## SnCdCu₂TeSe₃ (space group Cm)
Boltzmann equation in r²SCAN+rVV10 results
remark: without scattering by electrons
ratio of largest to smallest principal lattice thermal conductivity at 300 K from the phonon Boltzmann equation at the r²SCAN level: 1.18
lowest directional κ_L at 300 K (r2SCAN, phonon BTE): 3.64 W/m-K
average lattice thermal conductivity at 300 K from the Boltzmann transport equation with r2SCAN: 4.07 W/m-K

## MoCdN₂ (space group P6₃/mmc)
Boltzmann equation in r²SCAN results
remark: without scattering by electrons; metallic, and in good metals electrons carry most of the heat; the lattice part leaves out scattering by electrons, so may be too high
ratio of largest to smallest principal lattice thermal conductivity at 300 K from the phonon Boltzmann equation at the r²SCAN level: 4.31
lowest directional κ_L at 300 K (r2SCAN, phonon BTE): 4.61 W/m-K
average lattice thermal conductivity at 300 K from the Boltzmann transport equation with r2SCAN: 14.77 W/m-K
r2SCAN orientationally averaged lattice thermal conductivity κ_lat for 50 nm grains at 300 K: 10.2 W/m-K

## Pb₂BeMgAs₄ (space group I4̄)
Boltzmann equation in r²SCAN+rVV10 results
remark: without scattering by electrons
ratio of largest to smallest principal lattice thermal conductivity at 300 K from the phonon Boltzmann equation at the r²SCAN level: 1.12
lowest directional κ_L at 300 K (r2SCAN, phonon BTE): 7.57 W/m-K
average lattice thermal conductivity at 300 K (r2SCAN+rVV10): 8.2 W/m-K

## Cu3In2GaSe6 (space group C2)
Boltzmann equation in r²SCAN+rVV10 results
ratio of largest to smallest principal lattice thermal conductivity at 300 K from the phonon Boltzmann equation at the r²SCAN level: 1.10
lowest directional κ_L at 300 K (r2SCAN, phonon BTE): 5.54 W/m-K
mean fractional phonon linewidth ⟨Γ/ω⟩ at T = 300 K from vdW-corrected r²SCAN: 3.0 %
average lattice thermal conductivity at 300 K from the Boltzmann transport equation with r2SCAN: 5.82 W/m-K

## InGd₃O₆ (space group R3̄)
Boltzmann equation in r²SCAN results
remark: without scattering by spins
ratio of largest to smallest principal lattice thermal conductivity at 300 K from the phonon Boltzmann equation at the r²SCAN level: 1.15
lowest directional κ_L at 300 K (r2SCAN, phonon BTE): 9.68 W/m-K
Tr(κ_L)/3 (r2SCAN, T = 300 K): 10.64 W/m-K

## PdGeF6 (space group R-3)
Boltzmann equation in r²SCAN results
remark: without scattering by spins
ratio of largest to smallest principal lattice thermal conductivity at 300 K from the phonon Boltzmann equation at the r²SCAN level: 1.31
lowest directional κ_L at 300 K (r2SCAN, phonon BTE): 6.70 W/m-K
Tr(κ_L)/3 (r2SCAN, T = 300 K): 7.4 W/m-K

## VBa₂Br₆ (space group P2₁/c)
Boltzmann equation in r²SCAN+rVV10 results
remark: without scattering by spins
ratio of largest to smallest principal lattice thermal conductivity at 300 K from the phonon Boltzmann equation at the r²SCAN level: 1.44
lowest directional κ_L at 300 K (r2SCAN, phonon BTE): 0.66 W/m-K
average lattice thermal conductivity at 300 K (r2SCAN+rVV10): 0.801 W/m-K

## Zn₂Ca₃P₄ (space group C2/m)
Boltzmann equation in r²SCAN results
remark: without scattering by electrons
ratio of largest to smallest principal lattice thermal conductivity at 300 K from the phonon Boltzmann equation at the r²SCAN level: 1.54
lowest directional κ_L at 300 K (r2SCAN, phonon BTE): 3.10 W/m-K
Tr(κ_L)/3 (r2SCAN, T = 300 K): 3.85 W/m-K

## Er₂CTe (space group P6₃/mmc)
Boltzmann equation in r²SCAN+rVV10 results
remark: without scattering by electrons; metallic, and in good metals electrons carry most of the heat; the lattice part leaves out scattering by electrons, so may be too high
ratio of largest to smallest principal lattice thermal conductivity at 300 K from the phonon Boltzmann equation at the r²SCAN level: 1.06
lowest directional κ_L at 300 K (r2SCAN, phonon BTE): 7.79 W/m-K
average lattice thermal conductivity at 300 K (r2SCAN+rVV10): 8.1 W/m-K

## Sc₃AsTe₃ (space group P2₁/m)
Boltzmann equation in r²SCAN results
remark: without scattering by electrons
ratio of largest to smallest principal lattice thermal conductivity at 300 K from the phonon Boltzmann equation at the r²SCAN level: 2.00
lowest directional κ_L at 300 K (r2SCAN, phonon BTE): 2.81 W/m-K
Tr(κ_L)/3 (r2SCAN, T = 300 K): 3.88 W/m-K

## Gd3YO6 (space group R-3)
Boltzmann equation in r²SCAN results
remark: without scattering by spins
ratio of largest to smallest principal lattice thermal conductivity at 300 K from the phonon Boltzmann equation at the r²SCAN level: 1.10
lowest directional κ_L at 300 K (r2SCAN, phonon BTE): 9.52 W/m-K
average lattice thermal conductivity at 300 K from the Boltzmann transport equation with r2SCAN: 10.13 W/m-K
r2SCAN orientationally averaged lattice thermal conductivity κ_lat for 20 nm grains at 300 K: 2.77 W/m-K

## V₂GdO₄ (space group I4₁/amd)
Boltzmann equation in r²SCAN results
remark: without scattering by electrons or spins
ratio of largest to smallest principal lattice thermal conductivity at 300 K from the phonon Boltzmann equation at the r²SCAN level: 1.26
lowest directional κ_L at 300 K (r2SCAN, phonon BTE): 5.99 W/m-K
average lattice thermal conductivity at 300 K from the Boltzmann transport equation with r2SCAN: 7.03 W/m-K